Calculated properties

r²SCAN run on O12TeY6 (R-3), (21-34) slab, Y2O3 termination above Y2TeO6 finished: position of filled surface states above the valence band edge = 1.11 eV, unoccupied surface-state position below the conduction band edge = 1.20 eV, azimuthally averaged tensile surface stress = 0.6 N/m
r2SCAN with HSE06 band edges run on perovskite caesium calcium fluoride, Ca-on-Cs antisite finished: ε(+1/0) − E_v = 8.04 eV, E_c − ε(+1/0) = 1.20 eV, ε(0/-1) − E_v = 8.58 eV, E_c − ε(0/-1) = 0.66 eV
PBE0 run on monoclinic ZrO2 (P21/c), Mg on Zr's site next to Y on Zr's site (remark: the host may rearrange around Mg_Zr–Y_Zr(+1); the host may rearrange around Mg_Zr(+1)) finished: binding energy (isolated defects minus complex) for Mg_Zr^{+1} + Y_Zr^{0} ⇌ (Mg_Zr–Y_Zr)^{+1} = 0.89 eV
r2SCAN+rVV10 run on MgCl2·H2O (Pnma), (100) surface, ending in Cl over H, from the bulk band edges finished: VBM depth below vacuum = 7.94 eV
r²SCAN run on 6H-SrIrO3 (C2/c), Ir and Sr on each other's sites, charge: 0 (remark: ends as another defect, in which an exchanged atom lies far from the site that it was given) finished: close anti-site pair energy = 4.30 eV
r²SCAN run on Hf2NbSi2 (P4/mbm), (201) slab, Si termination above Hf finished: Si surface-atom displacement along the outward normal, referenced to the slab center = 0.04 Å
r²SCAN run on Cu6O8Y (Fm-3m), dilute Cr dopant (remark: it replaces Y) finished: solution energy E_sol at solute saturation = 0.74 eV, change in volume on solute incorporation = -14.6 Å³ per solute atom, magnetic moment m of the solute = 2.1 μ_B
HSE run on ferroelectric orthorhombic hafnium dioxide, defect pair of La incorporated on the Hf sublattice and Sc incorporated on the Hf sublattice (remark: the host may rearrange around La_Hf–Sc_Hf(+2)) finished: defect magnetic moment μ in the q = +2 state = 2 μ_B